formula  space group  system  theory  remark  result  measured
NbC  Fm-3m  on the lattice of HfC  GGA-PBE  without LO-TO splitting  highest Γ-point phonon frequency 408 cm-1  unstrained NbC (Fm-3m): zone-centre TO phonon 17 THz (zone-centre optical mode, TO and LO not distinguished)
orthorhombic BaTiO₃  -  -  vdW-DF-cx  -  calculated E_gap 2.06 eV  BaTiO3 (tetragonal perovskite): band gap 3.2 eV (approximate value)
trigonal HgTe  P3₂21  -  HSE06  -  calculated lowest direct bandgap 0.993 eV  HgTe (zincblende, F-43m): band gap 0.0 eV (298 K, zero-gap, direct)
rhombohedral ZnSnO₃  R32  (0001) in-plane biaxial strain of +2.4%  GGA-PBE  -  unit cell dimension a 5.474 Å; lattice parameter c 14.15 Å; ρ 6.295 g/cm³; ⟨d_NN⟩ 2.080 Å; smallest first-neighbour distance of zinc 2.083 Å; longest Zn–neighbour distance in the first coordination sphere 2.083 Å  -
WMoN2  P-3m1  -  SevenNet-l3i5 (machine-learned potential)  -  compression modulus 321 GPa  -
monoclinic Hf₂ZrTiSi₄  Pm  (010) in-plane biaxial strain of +1.6%  PET-OMAD-S (machine-learned potential)  -  volume 16.7 Å³/atom  -
tetragonal TiAg  P4/nmm  at the lattice parameters of TiCu  GGA-PBEsol  without LO-TO splitting  highest Γ-point phonon frequency 361 cm-1  -
trigonal SrZnSe₂  P3m1  pressure: 0.5 GPa  GGA-PBE  doubtful  harmonic average of the effective mass of holes over crystal directions 2.005 m0  -
trigonal CdZn₅S₅Te  P3m1  -  Stillinger-Weber (force field)  -  volume 22.0 Å³/atom  -
chalcopyrite CuInSe₂  -  pressure: 2 GPa  r²SCAN  -  lowest optical-branch frequency at the BZ center (negative for an imaginary mode) 54.44 cm-1  -
Ga4Al2N5P  P3m1  -1.2% biaxial strain in the (0001) plane  GGA-PBE  -  unit cell dimension a 3.243 Å; lattice parameter c 16.36 Å; ρ 4.836 g/cm³; ⟨d_NN⟩ 1.970 Å; smallest first-neighbour distance of phosphorus 2.216 Å; longest P–neighbour distance in the first coordination sphere 2.381 Å  -
hcp Ni  P63/mmc  +1.5% biaxial strain in the (0001) plane  GGA-PBE  -  net magnetic moment μ 0.65 Bohr magnetons per atom  unstrained Ni (fcc, Fm-3m): saturation moment per atom 0.6 μB
cubic YGe₂TaO₆  Fm3̄m  -  MACE-MPA-0 (machine-learned potential)  -  volume 14.5 Å³/atom  -
cubic Ti₄Co₃Ni₅Sn₄  P4̄3m  at the lattice parameters of V₄Co₃Ni₅Sn₄  GGA-PBE  -  calculated E_gap 0.00 eV  -
trigonal AuAgPdSn  P3m1  at the lattice parameters of AuCuPdSn  GGA-PBE  -  mean density of states in a window of roughly ±0.2 eV centred on E_F 0.410 states/eV per atom  -
orthorhombic Na₃SbAs₂Cl₂  Fmm2  pressure: 3 GPa  r²SCAN  -  mean density of states in a window of roughly ±0.2 eV centred on E_F 0.309 states/eV per atom  -
GaTe  -  sheet, on the lattice of GaSe  GGA-PBE  -  conduction-band effective mass 0.28 m0  -
CdSe  P63/mmc  -  SCAN  -  calculated lowest direct bandgap 0.454 eV  CdSe (P63mc): band gap 1.7 eV (bulk)
CoNiAl2  P4/mmm  at 4.5 GPa  GGA-PBEsol  -  mean density of states in a window of roughly ±0.2 eV centred on E_F 0.537 states/eV per atom; average band velocity magnitude at E_F 3.914 10⁵ m/s  -
rhombohedral W₃Nb₃Co₇  R3m  at the lattice parameters of W₃Mo₃Co₇  GGA-PBEsol  -  ⟨d_NN⟩ 2.455 Å; average first-shell bond length around the Nb site 2.784 Å  -
hcp Cu  -  (0001) in-plane biaxial strain of +2%  GGA-PBEsol  -  mean density of states in a window of roughly ±0.2 eV centred on E_F 0.323 states/eV per atom; average band velocity magnitude at E_F 9.921 10⁵ m/s; half-trace of the in-plane stress tensor (compression negative) 5.421 GPa  -
TlMn6VO12  C2/m  -  r²SCAN  -  largest local spin magnetic moment μ_spin 3.830 μ_B  -
trigonal ZrGeCSi  P3m1  -  rev-vdW-DF2  doubtful: it includes the strain energy of another functional's geometry  formation energy -0.12 eV atom⁻¹  -
SiWO5  Pm  +1.5% biaxial strain in the (001) plane  MACE-MPA-0 (machine-learned potential)  -  volume 14.4 Å³/atom  -